First-principles data

Task: estimate the PBEsol at r2SCAN's lattice result for the N_O-N_O complex in InGaZnO4 (indium gallium zinc oxide) (P2/m, #10) (Ga and Zn arranged in rows, defect of C1 symmetry in the -1 charge state).
Answer: mean distance from N to 2 Ga neighbours (for the defect's N with the shorter distance to its nearest Ga) 1.897 Å and mean distance from N to 2 Ga neighbours (for the defect's N with the longer distance to its nearest Ga) 1.898 Å

Q: What does r2SCAN give for N on O's site next to interstitial Ga in β-Ga2O3 (C2/m) (charge +2, at a 3-fold site of O and a 4-fold site of Ga, C1 but nearly Cs symmetry)?
A: The mean distance from N to 2 Ga neighbours (for the defect's N) is 1.831 Å and the net spin moment is 0 μB.